| Crystal | Space group | Method | Effective static dielectric constant seen by a point charge |
|---|---|---|---|
| PbSO3 | Pnma | r2SCAN | 27.8 |
| rhombohedral BiLiS2 | R-3m, rhombohedral | r2SCAN+rVV10 | 90.0 |
| orthorhombic CsCuHfSe3 | Cmcm, orthorhombic | r2SCAN+rVV10 | 31.8 |
| cubic Cs2O3Sn2 | I213, cubic | r2SCAN | 8.4 |
| Ba2GeTe2Se2 | P21/m | r2SCAN+rVV10 | 12.5 |
| tetragonal NaO8S2Y | I-4, tetragonal | r2SCAN | 10.7 |
| orthorhombic Be2S3Zn | Cmc21, orthorhombic | r2SCAN+rVV10 | 7.7 |
| monoclinic Ba2LaO6Ta | C2/m, monoclinic | r2SCAN | 38.1 |
| rhombohedral Ca6N2Te3 | R-3c, rhombohedral | r2SCAN+rVV10 | 13.8 |
| monoclinic HfO6Si2 | C2/c, monoclinic | r2SCAN | 7.0 |
| orthorhombic Al5Sb3Te3 | Pmm2, orthorhombic | r2SCAN+rVV10 | 10.4 |
| monoclinic N3WY | C2/c, monoclinic | r2SCAN | 14.9 |